Computed values

PdNiCo2 (P21/m) / PET-OMat-S (machine-learned potential) / bulk modulus B 167 GPa
Ba2Fe2OSe2Cl2 (I4/mmm) / DFT (r2SCAN) / bulk modulus B 58 GPa
ordered SiAs0.5P0.5 (Amm2) / PET-MAD-S 1.6 (machine-learned potential) / bulk modulus B 90 GPa
Cd2Cu9Ge (P4/mmm) / DFT (PBEsol) / bulk modulus B 139 GPa
GdCN2F (Cmcm) / DFT (PBEsol) / bulk modulus B 86 GPa
NiPt2Zr3Si3 (P3m1), fixed Ti3Pt2NiSi3 cell / PET-OMat-S (machine-learned potential) / bulk modulus B 240 GPa
Sc5AsBi4 (Immm) / PET-OMat-S (machine-learned potential) / bulk modulus B 61 GPa
C26H8Cl2F14N2O4 (P-1) / rVV10 / bulk modulus B 14 GPa